Computed values

r2SCAN meta-GGA predicts that HfTiV2Mo8 [Pmm2] has an average distance from Hf to its 16 nearest neighbors of 3.108 Å.